crystal  case  functional  remark  result
*CH2NH → *CHNH + *H over Ir(111)  -  harmonic transition-state theory on r²SCAN+rVV10//rev-vdW-DF2  the same calculation in rev-vdW-DF2 missed its lab check on barriers; the saddle has no imaginary mode on a rigid slab  log10 of the rate constant of the forward reaction in s⁻¹ at 200 °C 7.3; log10 of the rate constant of the forward reaction in s⁻¹ at 300 °C 8.4; log10 of the rate constant of the forward reaction in s⁻¹ at 400 °C 9.2; lg(k_rev/s⁻¹) at 300 °C, site-normalised, unit coverages 4.4; log10 of the reaction probability per incident gas molecule at 300 °C 0.0
reaction Rh(cod)(Cp)* → Rh(cyclo[CH2CH2CHCHCH2CHCHCH])(Cp)* + H* on Rh(111) precovered with 5.1 O per nm²  1.57 nm² cell, cod: 1,5-cyclooctadiene  harmonic transition-state theory on rev-vdW-DF2  this method missed its lab check on clean surfaces' barriers; may be too fast, as any rise to the separated fragments isn't counted  log10 of the rate constant of the forward reaction in s⁻¹ at 200 °C 7.2; log10 of the rate constant of the forward reaction in s⁻¹ at 300 °C 8.4; log10 of the rate constant of the forward reaction in s⁻¹ at 400 °C 9.2
the reaction CCHCH(O)CHCHC* + O* → CCHCHC(O)CHC* + OH* on Ru(10-15)  -  harmonic transition-state theory on rev-vdW-DF2  this method missed its lab check on barriers; a much lower path may exist  base-10 logarithm of the per-site forward rate constant in s⁻¹ at 200 °C and unit coverages -8.7; base-10 logarithm of the per-site forward rate constant in s⁻¹ at 300 °C and unit coverages -4.8; base-10 logarithm of the per-site forward rate constant in s⁻¹ at 400 °C and unit coverages -2.0; lg(k_rev/s⁻¹) at 300 °C, site-normalised, unit coverages -8.4
bond scission of adsorbed CHNH that gives CH* and NH* on Si-terminated WSi2(112) with the tetragonal crystal structure  -  harmonic transition-state theory on rev-vdW-DF2  this method missed its lab check on barriers; the surface itself rearranges  log10 of the rate constant of the forward reaction in s⁻¹ at 200 °C 4.4; log10 of the rate constant of the forward reaction in s⁻¹ at 300 °C 5.9; log10 of the rate constant of the forward reaction in s⁻¹ at 400 °C 6.9; lg(k_rev/s⁻¹) at 300 °C, site-normalised, unit coverages -4.2
reaction H2O* + O* → 2 OH* on Si-terminated PtSi(011) (axes b < a < c)  -  harmonic transition-state theory on rev-vdW-DF2  this method missed its lab check on barriers; the surface itself rearranges  base-10 logarithm of the per-site forward rate constant in s⁻¹ at 200 °C and unit coverages 12.8; base-10 logarithm of the per-site forward rate constant in s⁻¹ at 300 °C and unit coverages 12.8; base-10 logarithm of the per-site forward rate constant in s⁻¹ at 400 °C and unit coverages 12.7
HF* → F* + H* on Mo(110)  -  harmonic transition-state theory on rev-vdW-DF2  this method missed its lab check on barriers  log10 of the rate constant of the forward reaction in s⁻¹ at 200 °C 12.2; log10 of the rate constant of the forward reaction in s⁻¹ at 300 °C 12.2; log10 of the rate constant of the forward reaction in s⁻¹ at 400 °C 12.2; lg(k_rev/s⁻¹) at 300 °C, site-normalised, unit coverages -1.6; log10 of the reaction probability per incident gas molecule at 300 °C -0.1
bimolecular surface step from Al(N(CH3)2)3* + TiCl4* to Al(N(CH3)2)3Cl* + TiCl3* on Al3Ti(110) terminated by Al atoms  -  harmonic transition-state theory on RPBE//rev-vdW-DF2  -  base-10 logarithm of the per-site forward rate constant in s⁻¹ at 200 °C and unit coverages 0.0; base-10 logarithm of the per-site forward rate constant in s⁻¹ at 300 °C and unit coverages 2.4; base-10 logarithm of the per-site forward rate constant in s⁻¹ at 400 °C and unit coverages 4.0; lg(k_rev/s⁻¹) at 300 °C, site-normalised, unit coverages 8.3
H elimination from adsorbed cyclo[CH2CH2CH2CH2CH2] to adsorbed cyclo[CH2CH2CH2CH2CH] plus adsorbed H on the Si-terminated Mo3Si(110) surface  -  harmonic transition-state theory on rev-vdW-DF2  this method missed its lab check on barriers; the barrier may be too low, as DFT didn't follow the whole path  log10 of the rate constant of the forward reaction in s⁻¹ at 200 °C 1.2; log10 of the rate constant of the forward reaction in s⁻¹ at 300 °C 3.0; log10 of the rate constant of the forward reaction in s⁻¹ at 400 °C 4.2; lg(k_rev/s⁻¹) at 300 °C, site-normalised, unit coverages 4.7; log10 of the reaction probability per incident gas molecule at 300 °C -9.0
the reaction HI* → H* + I* on W(110)  -  harmonic transition-state theory on r²SCAN+rVV10//rev-vdW-DF2  the same calculation in rev-vdW-DF2 missed its lab check on barriers; the saddle is mainly another motion than the bond's breaking  log10 of the rate constant of the forward reaction in s⁻¹ at 200 °C 12.7; log10 of the rate constant of the forward reaction in s⁻¹ at 300 °C 12.7; log10 of the rate constant of the forward reaction in s⁻¹ at 400 °C 12.7; lg(k_rev/s⁻¹) at 300 °C, site-normalised, unit coverages -9.9; log10 of the reaction probability per incident gas molecule at 300 °C 0.0
HCHO* dissociation to CH2* + O* over the Ru/Si-terminated CsCl-type RuSi(110) slab  -  harmonic transition-state theory on RPBE//rev-vdW-DF2  -  log10 of the rate constant of the forward reaction in s⁻¹ at 200 °C 2.0; log10 of the rate constant of the forward reaction in s⁻¹ at 300 °C 3.9; log10 of the rate constant of the forward reaction in s⁻¹ at 400 °C 5.3; lg(k_rev/s⁻¹) at 300 °C, site-normalised, unit coverages 4.1; log10 of the reaction probability per incident gas molecule at 300 °C -10.9
C2H6* dissociation to 2 CH3* on the Si termination of NbSi2(10-12)  -  harmonic transition-state theory on RPBE//rev-vdW-DF2  the reactant is unbound in this method, so this means little  log10 of the rate constant of the forward reaction in s⁻¹ at 200 °C -13.2; log10 of the rate constant of the forward reaction in s⁻¹ at 300 °C -8.7; log10 of the rate constant of the forward reaction in s⁻¹ at 400 °C -5.6
reaction TaCp(CO)4* → Ta(cyclo[CCHCHCHCH])(CO)4* + H* on Si-terminated TaSi2(10-12)  -  harmonic transition-state theory on rev-vdW-DF2  this method missed its lab check on barriers; the surface itself rearranges  log10 of the rate constant of the forward reaction in s⁻¹ at 200 °C 4.6; log10 of the rate constant of the forward reaction in s⁻¹ at 300 °C 6.2; log10 of the rate constant of the forward reaction in s⁻¹ at 400 °C 7.2; lg(k_rev/s⁻¹) at 300 °C, site-normalised, unit coverages 1.8; log10 of the reaction probability per incident gas molecule at 300 °C -3.5
elementary step *SiCl + *H → *HCl + *Si on the Si-terminated (011) surface of IrSi (b < a < c setting)  -  harmonic transition-state theory on optB88-vdW//rev-vdW-DF2  the same calculation in rev-vdW-DF2 missed its lab check on barriers  base-10 logarithm of the per-site forward rate constant in s⁻¹ at 200 °C and unit coverages -1.9; base-10 logarithm of the per-site forward rate constant in s⁻¹ at 300 °C and unit coverages 0.8; base-10 logarithm of the per-site forward rate constant in s⁻¹ at 400 °C and unit coverages 2.6; lg(k_rev/s⁻¹) at 300 °C, site-normalised, unit coverages 9.5
reaction Rh(acac)(CO)2* + H* → Rh(CO)2* + Hacac* on Al/Rh-terminated RhAl(110)  Hacac: acetylacetone (enol), acac: acetylacetonate  harmonic transition-state theory on RPBE//rev-vdW-DF2  the saddle is only one stage's, and another may be higher; DFT didn't follow the whole path  base-10 logarithm of the per-site forward rate constant in s⁻¹ at 200 °C and unit coverages 10.5; base-10 logarithm of the per-site forward rate constant in s⁻¹ at 300 °C and unit coverages 11.3; base-10 logarithm of the per-site forward rate constant in s⁻¹ at 400 °C and unit coverages 11.8; lg(k_rev/s⁻¹) at 300 °C, site-normalised, unit coverages 10.9
the reaction acac* + HCOOH* → Hacac* + HCOO* on Ni(111)  Hacac: acetylacetone (enol), acac: acetylacetonate  harmonic transition-state theory on optB88-vdW//rev-vdW-DF2  the same calculation in rev-vdW-DF2 missed its lab check on barriers  base-10 logarithm of the per-site forward rate constant in s⁻¹ at 200 °C and unit coverages 12.9; base-10 logarithm of the per-site forward rate constant in s⁻¹ at 300 °C and unit coverages 12.8; base-10 logarithm of the per-site forward rate constant in s⁻¹ at 400 °C and unit coverages 12.7; lg(k_rev/s⁻¹) at 300 °C, site-normalised, unit coverages 10.8
fragmentation of surface-bound Mo(NH2)(HF)F2 into surface-bound Mo(NH2)F2 and HF on the (001) face of beta-Mo2N terminated by molybdenum and nitrogen  -  harmonic transition-state theory on r²SCAN+rVV10//rev-vdW-DF2  the same calculation in rev-vdW-DF2 missed its lab check on barriers  log10 of the rate constant of the forward reaction in s⁻¹ at 200 °C 9.9; log10 of the rate constant of the forward reaction in s⁻¹ at 300 °C 10.4; log10 of the rate constant of the forward reaction in s⁻¹ at 400 °C 10.7; lg(k_rev/s⁻¹) at 300 °C, site-normalised, unit coverages 8.8